Simulation summary

Co2Pt5Ni3 in C2/m, (100) surface, 4.1 Å film; r2SCAN; magnetic moment 1.0 μB/atom
trigonal CsInVCl₆ in P312; TASK (remark: not the ground state); magnetic moment 0.3 μB/atom
MnPt3Cu in Cmcm, (001) surface, 5.8 Å film; HSE12s (remark: not the ground state); magnetic moment 1.1 μB/atom
CoPt2Cu4 in P1; PBEsol; magnetic moment 0.3 μB/atom
tetragonal Ru₂CoAl₂ in I4/mmm, (001) slab, 7.0 Å slab; r2SCAN; magnetic moment 0.6 μB/atom
monoclinic Ti₇FeCo₅ in Cm; r2SCAN (remark: doubtful); magnetic moment 0.2 μB/atom
triclinic VRuO₃ in P-1, (010) slab, 8.5 Å slab; r2SCAN (remark: doubtful); magnetic moment 0.1 μB/atom
FePt in C2/m, (100) surface, 17.3 Å film; LDA; magnetic moment 1.6 μB/atom
tetragonal Co₃PdNi₂ in P4/mmm, (110) slab, 3.5 Å slab; PBEsol; magnetic moment 1.2 μB/atom
tetragonal K₂CuO₂ in I4/mmm, (110) slab, 10.9 Å slab; r2SCAN; magnetic moment 0.2 μB/atom
monoclinic FeCoNi₃ in Cm; r2SCAN; magnetic moment 1.4 μB/atom
tetragonal Ti₃TaMn₂ in P4/mmm, (101) slab, 11.3 Å slab; r2SCAN+rVV10; magnetic moment 0.2 μB/atom
monoclinic Hf₃VS₄Se₄ in Pm, isolated sheet, 2-layer slab; r2SCAN; magnetic moment 0.1 μB/atom
orthorhombic Fe₅Ni₇ in Cmmm; PBEsol; magnetic moment 1.4 μB/atom
orthorhombic Mn₅PtC₂ in Immm; AM05; magnetic moment 1.2 μB/atom
monoclinic MoVSe₂Te₂ in Pm; v2-sregTM; magnetic moment 0.1 μB/atom